Calculated properties

Q: What does DFT-PBE give for Ga6P3SbAs2 [C2]?
A: The electron effective mass m* is 0.04 mₑ.

Q: What does DFT-PBE give for the (100) surface plane of orthorhombic AgCuAu₂Sn₂ [Immm] (6.0 Å film)?
A: The computed electronic band gap is 0.0 eV.

Q: What does DFT-PBE give for PdSe [P63/mmc]?
A: The mean density of states in a window of roughly ±0.2 eV centred on EF is 0.460 states/eV per atom and the ⟨vF⟩ is 4.806 10⁵ m/s.

Q: What does DFT-PBEsol give for the (11-20) surface plane of rhombohedral Mg₄AlSb [R-3m] (9.4 Å film) (remark: doubtful)?
A: The mean density of states in a window of roughly ±0.2 eV centred on EF is 0.150 states/eV per atom.

Task: estimate the DFT (LDA) result for the (11-20) surface plane of hexagonal LaHg₂ [P6/mmm] (5.0 Å film).
Answer: computed electronic band gap 0.0 eV

Q: What does r2SCAN+rVV10 give for the (10-10) surface plane of hexagonal Laves phase HfCr₂ (8.6 Å film) (remark: doubtful: it includes the strain energy of another functional's geometry)?
A: The E_surf is 3.1 J/m^2.

Q: What does RPBE give for the (10-10) surface of CoCu [P-3m1] (8.7 Å film)?
A: The computed electronic band gap is 0.0 eV.

Task: estimate the DFT-PBE result for substitutional palladium on the platinum site (Pd_Pt) in tetragonal TaFePtNi [P4mm] (12.5% Pd).
Answer: a 2.773 Å, unit-cell parameter c 7.357 Å, mean dopant–neighbour distance over the 12 closest atoms 2.776 Å and relative change in volume per atom -0.035 %

Q: What does DFT-r2SCAN give for the (110) surface plane of tetragonal MgCu [P4mm] (4.4 Å film) (remark: doubtful: it includes the strain energy of another functional's geometry)?
A: The E_surf is 1.0 J/m^2.

Q: What does DFT-PBEsol give for orthorhombic NiFe [Pmmn]?
A: The magnetization M is 1.6 μ_B/atom.
Experimentally, Fe0.5Ni0.5 (alloy, Fm-3m) has a saturation moment per atom of 1.56 μB (single crystal, 300 K, disordered, volume magnetization).

Q: What does DFT-PBEsol give for the (110) surface plane of full-Heusler Ni₂MnSn (8.4 Å film)?
A: The mean distance to the closest neighbouring atom is 2.506 Å, the film thickness (nucleus to nucleus) is 6.906 Å and the shortest interatomic distance d_min is 2.459 Å.

Q: What does DFT-PBEsol give for a neutral Sn vacancy in Zn2SnGeO6 [R3] (40-atom cell, from the pure elements)?
A: The formation energy is 9.3 eV.

Q: What does HSE06@PBE give for the (010) surface plane of orthorhombic SnGeSi₄ [Imm2] (6.0 Å film, hydrogen-capped)?
A: The computed electronic band gap is 1.6 eV.

Task: estimate the DFT-PBE result for orthorhombic TiMo [Cmmm].
Answer: mean density of states in a window of roughly ±0.2 eV centred on EF 1.146 states/eV per atom and ⟨vF⟩ 4.618 10⁵ m/s

Q: What does DFT-PBEsol give for the (100) surface plane of orthorhombic Y₃Ru [Pnma] (7.2 Å film)?
A: The E_surf is 1.1 J/m^2.

Task: estimate the LDA+U result for a freestanding sheet of trigonal H₂NiO₂ [P-3m1] (1 layer).
Answer: largest local magnetic moment (spin contribution) 1.700 μB

Task: estimate the HSE03 result for a freestanding sheet of rhombohedral BiSbSe₂Te [R3m] (3 layers) (remark: doubtful: the run may have ended in a false, metastable or unconverged electronic or spin state).
Answer: EA 4.9 eV

Task: estimate the r2SCAN+rVV10 result for orthorhombic HfTa₂C₃ [Immm] (remark: doubtful: it includes the strain energy of another functional's geometry).
Answer: ΔHf -0.9 eV/atom

Task: estimate the DFT-r2SCAN result for Pb substituting for Sn in KSnO3 [P4mm] (12.5% Pb).
Answer: a 3.792 Å, unit-cell parameter c 5.817 Å, mean dopant–neighbour distance over the 5 closest atoms 2.122 Å and relative change in volume per atom 1.217 %

Q: What does rev-vdW-DF2 give for a neutral carbon vacancy (V_C) (site 1 of 2) in graphite (C) [P6₃/mmc] (36-atom cell, from the pure elements)?
A: The formation energy is 7.8 eV.

Task: estimate the DFT-PBE result for orthorhombic NaCuHgI₄ [P222].
Answer: orientationally averaged effective hole mass (harmonic average) 0.970 mₑ

Q: What does rVV10 give for rhombohedral SnZnSSe [R3m]?
A: The orientationally averaged effective hole mass (harmonic average) is 0.391 mₑ.

Q: What does PET-OMat-S (machine-learned potential) give for neutral antisite ruthenium on the cobalt sublattice (Ru_Co) in tetragonal Mo₂RuCo [P4/mmm] (32-atom cell, from the pure elements)?
A: The formation energy is 0.0 eV.

Q: What does MACE-MPA-0 (machine-learned potential) give for SiGe [Pnma]?
A: The ΔHf is 0.0 eV/atom.